Computed values

compound & symmetry & functional & elastic Debye temperature [K] \\
\hline
PbCdSn2Se4 & C2/m & PBEsol & 206.7 \\
SrLaPdIn & F-43m & PBEsol & 105.2 \\
MgB$_{2}$C$_{2}$ & Pnnm & PBEsol & 1086 \\
Hf$_{2}$TiRu$_{3}$Fe$_{3}$Pb$_{3}$ & Imm2 & PBEsol & 345.4 \\